1. Ba16Ag15Sb15NH (Amm2, orthorhombic): HSEsol volume per atom 30.3 Å³ per atom
2. BaCa7Mn15BeP16 (P3m1, trigonal): r2SCAN meta-GGA formation energy -0.96 eV/atom
3. KYGeS3 (Pnma, orthorhombic): r2SCAN+rVV10 incompressibility 33 GPa
4. Ba3GeI2 (C2/m, monoclinic): HSE06 hybrid DFT computed band gap Eg 0.65 eV
5. AlB2-type ThAl2, elements: metals: r2SCAN meta-GGA (remark: another defect is cheaper) E_form of the lowest-energy stoichiometric antisite pair 4.74 eV
6. Ni3Sn2 (Pnma), (001) surface: r2SCAN meta-GGA (remark: on (001), nearest to Ni and Sn) DFT-r2SCAN energy of side-by-side H2O dissociation products -0.66 eV
7. HgTa2S4 (R32): r2SCAN+rVV10 volume per atom 21.0 Å³ per atom
8. CdIn2Se3S (R-3m, rhombohedral): HSE06 hybrid DFT computed band gap Eg 1.29 eV